Computed values

scalar-relativistic PBE0 gives an isolated neutral Sc–Nb atom pair (lowest electronic state found, relative to the separate atoms) (remark: not checked against measurements) a two-body interaction energy at 0.25 Å separation of 9063.5 eV, a two-body interaction energy at 0.3 Å separation of 6004.5 eV, a two-body interaction energy at 0.35 Å separation of 4116.0 eV, a two-body interaction energy at 0.4 Å separation of 2839.4 eV, a two-body interaction energy at 0.45 Å separation of 2031.2 eV and a two-body interaction energy at 0.5 Å separation of 1497.1 eV. scalar-relativistic MP2 predicts that a homonuclear pair of neutral oxygen atoms in isolation (lowest electronic state found, relative to the separate atoms) (remark: not checked against measurements) has a two-body interaction energy at 0.07 Å separation of 8411.1 eV, a two-body interaction energy at 0.1 Å separation of 5022.1 eV, a two-body interaction energy at 0.125 Å separation of 3523.8 eV, a two-body interaction energy at 0.15 Å separation of 2581.6 eV, a two-body interaction energy at 0.2 Å separation of 1524.0 eV and a two-body interaction energy at 0.25 Å separation of 993.9 eV. scalar-relativistic ωB97M-V gives an isolated neutral Si–Ga atom pair (lowest electronic state found, relative to the separate atoms) (remark: not checked against measurements) a two-body interaction energy at 1.8 Å separation of 0.646 eV, a two-body interaction energy at 2 Å separation of -1.278 eV and a two-body interaction energy at 2.2 Å separation of -2.071 eV. scalar-relativistic MP2 gives an isolated neutral Al–V atom pair (lowest electronic state found, relative to the separate atoms) (remark: not checked against measurements) a two-body interaction energy at 1.6 Å separation of 5.382 eV, a two-body interaction energy at 1.8 Å separation of 1.677 eV, a two-body interaction energy at 2 Å separation of 0.176 eV and a two-body interaction energy at 2.2 Å separation of -0.509 eV. scalar-relativistic CCSD(T) predicts that an isolated pair of neutral Sc and Ru atoms (lowest electronic state found, relative to the separate atoms) (remark: not checked against measurements) has a two-body interaction energy at 1.3 Å separation of 18.32 eV and a two-body interaction energy at 1.4 Å separation of 8.397 eV. scalar-relativistic r2SCAN gives an isolated neutral Ge–Sr atom pair (lowest electronic state found, relative to the separate atoms) (remark: not checked against measurements) a two-body interaction energy at 1.3 Å separation of 44.21 eV, a two-body interaction energy at 1.4 Å separation of 29.67 eV, a two-body interaction energy at 1.5 Å separation of 19.93 eV, a two-body interaction energy at 1.6 Å separation of 13.39 eV, a two-body interaction energy at 1.8 Å separation of 5.936 eV and a two-body interaction energy at 2 Å separation of 2.482 eV. scalar-relativistic Hartree-Fock gives an isolated neutral Ru–Re atom pair (lowest electronic state found, relative to the separate atoms) (remark: not checked against measurements; lacks spin-orbit coupling, which matters here) a two-body interaction energy at 1.1 Å separation of 140.7 eV, a two-body interaction energy at 1.2 Å separation of 85.63 eV, a two-body interaction energy at 1.3 Å separation of 52.08 eV, a two-body interaction energy at 1.4 Å separation of 31.83 eV, a two-body interaction energy at 1.5 Å separation of 19.84 eV and a two-body interaction energy at 1.6 Å separation of 12.95 eV. scalar-relativistic CCSD(T) predicts that an isolated neutral P–Au atom pair (lowest electronic state found, relative to the separate atoms) (remark: not checked against measurements) has a two-body interaction energy at 0.5 Å separation of 1684.0 eV, a two-body interaction energy at 0.6 Å separation of 938.1 eV, a two-body interaction energy at 0.7 Å separation of 559.2 eV, a two-body interaction energy at 0.8 Å separation of 345.5 eV, a two-body interaction energy at 0.9 Å separation of 213.0 eV and a two-body interaction energy at 1 Å separation of 131.3 eV. scalar-relativistic Hartree-Fock gives an isolated neutral Be–Al atom pair (lowest electronic state found, relative to the separate atoms) (remark: not checked against measurements) a two-body interaction energy at 1.2 Å separation of 12.55 eV, a two-body interaction energy at 1.3 Å separation of 9.113 eV, a two-body interaction energy at 1.4 Å separation of 6.444 eV, a two-body interaction energy at 1.5 Å separation of 4.420 eV, a two-body interaction energy at 1.6 Å separation of 2.942 eV and a two-body interaction energy at 1.8 Å separation of 1.230 eV. scalar-relativistic CCSD(T) predicts that an isolated pair of neutral Li and Y atoms (lowest electronic state found, relative to the separate atoms) (remark: not checked against measurements) has a two-body interaction energy at 2 Å separation of 0.922 eV, a two-body interaction energy at 2.2 Å separation of 0.328 eV and a two-body interaction energy at 2.4 Å separation of -0.007 eV. scalar-relativistic MP2 gives an isolated pair of neutral B and Cs atoms (lowest electronic state found, relative to the separate atoms) (remark: not checked against measurements) a two-body interaction energy at 1.2 Å separation of 30.67 eV, a two-body interaction energy at 1.3 Å separation of 20.51 eV, a two-body interaction energy at 1.4 Å separation of 13.77 eV, a two-body interaction energy at 1.5 Å separation of 9.295 eV, a two-body interaction energy at 1.6 Å separation of 6.301 eV and a two-body interaction energy at 1.8 Å separation of 2.813 eV. scalar-relativistic Hartree-Fock gives an isolated neutral Br–Sb atom pair (lowest electronic state found, relative to the separate atoms) (remark: not checked against measurements) a two-body interaction energy at 0.7 Å separation of 899.4 eV, a two-body interaction energy at 0.8 Å separation of 549.7 eV, a two-body interaction energy at 0.9 Å separation of 339.1 eV, a two-body interaction energy at 1 Å separation of 215.9 eV, a two-body interaction energy at 1.1 Å separation of 142.1 eV and a two-body interaction energy at 1.2 Å separation of 95.71 eV.